First-principles data

Compound; Space group; Case; Method; Remark; Result
monoclinic BaW2O6; C2/m; K(Ba) center, 1/4 substitution; HSE06; -; "theoretical widest DOS gap near the Fermi level EF 1.827 eV; theoretical E_gap (HOMO-LUMO) 0.000 eV"
orthorhombic Ca2Cu3O5; Cmmm; -; PBEsol; -; mean atomic volume 11.6 A^3/atom
orthorhombic CdSnAsP; I212121; -; PBEsol; -; "average DOS within approximately ±0.4 eV of the Fermi level 0.091 states/eV per atom; energy relative to the composition-weighted average of CdSnAs2 and CdSnP2 in their P-4m2 forms 1.368 meV/atom"
orthorhombic LaAuS2; Pbcm; neutral Vac(La) center, 32-atom host supercell, chemical potentials taken from the elemental phases; HSE06; doubtful: it includes the strain energy of another functional's geometry; formation energy 9.10 eV
rhombohedral Mg2RhBiO6; R3; neutral Vac(Bi) center, 40-atom supercell; PBEsol; -; theoretical E_gap (HOMO-LUMO) 0.000 eV
tetragonal Ca2Ag3Ga4Al; P-4m2; neutral Vac(Ag) center (5-fold site), 30-atom supercell; r2SCAN; -; average DOS within approximately ±0.4 eV of the Fermi level 0.428 states/eV per atom
hexagonal HfB2; -; Cu(Hf) center, 1/8 substitution; r2SCAN; -; "cell parameter a 3.119 Å; lattice constant c 3.483 Å; avg. dopant–NN distance (12 neighbors) 2.521 Å; per-atom volume change ΔV/V0 -0.734 %"
TiMo2AlC2 MAX phase; -; Pb(Mo) center, 1/16 substitution; HSE12s; -; average DOS within approximately ±0.4 eV of the Fermi level 0.368 states/eV per atom
HfPdAgAl; F-43m; -; r2SCAN+D3(BJ)-ATM+SOC; -; theoretical E_gap 0.00 eV
wurtzite-derived MgGeN2; -; Cd(Ge) center, 1/8 substitution; r2SCAN; -; "net spin magnetisation per cell 2 μ_B; largest atomic spin magnetic moment 0.399 μ_B"
hexagonal Sc3RuCo2Sn3(10-10) surface; P-62m; 6.4-Å-thick slab; PBEsol; -; "average DOS within approximately ±0.2 eV of the Fermi level 0.939 states/eV per atom; largest atomic spin magnetic moment 0.000 μ_B"
rhombohedral Ga4AlN2As3; R3m; -; vdW-DF2; -; average DOS within approximately ±0.4 eV of the Fermi level 0.077 states/eV per atom